K2GaH5 [P4/mmm, No. 123]
functional: DFT-LDA
remark: doubtful: the gap is so narrow that the bands may be crossed or inverted
calculated bandgap: 0.08 eV

SnW2Se6 [C2/m]
functional: rVV10
calculated bandgap: 0.00 eV

strontium dioxide [Immm, No. 71], uniaxial [100] strain of +1%
functional: HSE06 hybrid DFT
longest O bond length in the first coordination shell: 1.481 Å
average transverse strain: -0.359 %

NaMoGa2F6 [Fm-3m, No. 225]
functional: DFT (PBEsol)
remark: doubtful
hole conductivity effective mass (directional harmonic mean): 6.554 m₀